| Compound | Symmetry | Case | Theory | Remark | Result |
|---|---|---|---|---|---|
| HfO$_{2}$ | Pca2$_{1}$, no. 29 | hafnium-site magnesium (Mg$_{Hf}$), net magnetization 1 μB (q = -1), 0 μB (q = -2) | HISS | one charge is never the lowest (negative U); such values missed their lab check | vertical emission energy if radiative (electron capture at charge -1) 3.70 eV; vertical photoionization energy (electron release from charge -2) 6.75 eV; vertical emission energy if radiative (hole capture at charge -2) 0.22 eV; vertical photoionization energy (hole release from charge -1) 3.27 eV |
| the reaction SiBrCH3* → SiCH3* + Br* on Si-terminated Mo5Si3(110) | - | - | harmonic transition-state theory on RPBE//rev-vdW-DF2 | - | log10 of the forward rate constant in s⁻¹ (200 °C) 6.5; log10 of the forward rate constant in s⁻¹ (300 °C) 7.6; log10 of the forward rate constant in s⁻¹ (400 °C) 8.3; log10 of the backward rate constant in s⁻¹ (300 °C, per site at unit coverages) 3.9 |